Computed values

At the r2SCAN level, NaLi₂Tl₂Br₅ [Cm] (remark: doubtful: the cell and its end members may not have kept one structure) shows a mixing energy relative to Na₃Tl₂Br₅ and Li₃Tl₂Br₅ in the C2/m structure of 14.98 meV/atom.